First-principles data

Calculations on gaseous TiH2F2 (name: difluorodihydridotitanium) with ωB97M-V//ωB97X-D3(BJ) yield a H 1s share of the orbital emptied by vertical ionization of 57 %, a Ti 3d share of the orbital emptied by vertical ionization of 36 %, a share of the orbital emptied by vertical ionization that lies outside the free atoms' occupied shells of 4 % and a root-mean-square radius of the orbital emptied by vertical ionization of 1.5 Å.

Calculations on gaseous GaH2F (name: fluorodihydridogallium) with ωB97M-V//ωB97X-D3(BJ) yield a H 1s share of the orbital emptied by vertical ionization of 60 %, a F 2p share of the orbital emptied by vertical ionization of 21 %, a Ga 4p share of the orbital emptied by vertical ionization of 16 % and a root-mean-square radius of the orbital emptied by vertical ionization of 1.7 Å.